Calculated properties

Gd2B3C2 [Cmmm, no. 65], (010) face, 13.6 Å slab by HSE06 -> theoretical energy band gap 0.00 eV
Sr4BiBr5 [C2/m, no. 12] by HSE06 -> theoretical energy band gap 1.92 eV